Simulation summary

TaRhCuNi3 [R3m]
functional: OFR2
average DOS within approximately ±0.4 eV of the Fermi level: 0.974 states/eV per atom

BaCa2Zn2Cd2 [R-3m]
functional: HSE
average DOS within approximately ±0.4 eV of the Fermi level: 0.656 states/eV per atom

monoclinic In-Bi compound InBi [P2_1/m], 2/2 superlattice
functional: LDA
remark: doubtful
average DOS within approximately ±0.4 eV of the Fermi level: 0.354 states/eV per atom

TaSe2 [R-3m]
functional: r2SCAN+D3(BJ)
average DOS within approximately ±0.4 eV of the Fermi level: 0.469 states/eV per atom

MoCo3Ni4 [I4/mmm]
functional: r²SCAN
average DOS within approximately ±0.4 eV of the Fermi level: 0.853 states/eV per atom
spin polarisation near the Fermi level: -39.13 %
largest on-site spin moment: 2.032 μB

Ti5V [P-62m]
functional: LDA
average DOS within approximately ±0.4 eV of the Fermi level: 1.541 states/eV per atom

tetragonal LaYC4 (lanthanum yttrium carbide) [P4/mmm], 1/1 superlattice
functional: r2SCAN-L
average DOS within approximately ±0.4 eV of the Fermi level: 0.316 states/eV per atom

tetragonal Mn-Co-Fe compound MnCoFe2 [P4/mmm], 4/4 superlattice
functional: r²SCAN
average DOS within approximately ±0.4 eV of the Fermi level: 0.597 states/eV per atom
spin polarisation near the Fermi level: 33.08 %
largest on-site spin moment: 2.968 μB

fluorite-type PtIn2
functional: GGA-PBEsol
average DOS within approximately ±0.4 eV of the Fermi level: 0.379 states/eV per atom

orthorhombic Pd6SeS [Amm2], 1/1 superlattice
functional: GGA-PBEsol
average DOS within approximately ±0.4 eV of the Fermi level: 0.570 states/eV per atom
ω_max(Γ) of the simulation cell: 358.1 1/cm

Ba2CuO3 [Immm]
functional: GGA-PBEsol
average DOS within approximately ±0.4 eV of the Fermi level: 0.123 states/eV per atom

tetragonal CaPd2GeSi [P4/nmm]
functional: HSE
average DOS within approximately ±0.4 eV of the Fermi level: 0.373 states/eV per atom

Y2FeAu [P4/mmm]
functional: MVS
average DOS within approximately ±0.4 eV of the Fermi level: 1.051 states/eV per atom
spin polarisation near the Fermi level: -40.99 %

tetragonal Mg-Ta-Pt-Au compound MgTaPtAu [P4/mmm], 2/2 superlattice
functional: HSE
average DOS within approximately ±0.4 eV of the Fermi level: 0.404 states/eV per atom

tetragonal Mg-Ru-Cu-Ag compound Mg4Ru2CuAg [P4/mmm], 2/2 superlattice
functional: HSE
average DOS within approximately ±0.4 eV of the Fermi level: 0.329 states/eV per atom

Hf2Ga [I4/mcm]
functional: rVV10
average DOS within approximately ±0.4 eV of the Fermi level: 1.026 states/eV per atom